Crystal, Symmetry, Theory, Theoretical energy band gap [eV]
ScAlN2, P3m1, hybrid DFT (HSE06), 4.12
SbO(PO4), C2/c, DD-RSH-CAM with spin-orbit coupling, 7.26